First-principles data

β-Si3N4(0001) with 6.0 NH2 and 6.0 NH per nm², then modified (NH2 replaced by F: 0.7 per nm²), recoil ejection of SiF from the surface, kick along the outward normal to the group SiF as a whole, which has 3 Si-N bonds to the surface and whose Si lies 2.32 Å below the highest atom, 1.50 nm² cell at 0 K, one trajectory after a recoil of 21.81 eV / r2SCAN molecular dynamics / SiF displacement along the outward normal at t = 62.81 fs 3.53 Å / SiF displacement along the outward normal at t = 82.31 fs 4.01 Å / SiF displacement along the outward normal at t = 110.78 fs 4.50 Å / SiF displacement along the outward normal at t = 145.65 fs 5.00 Å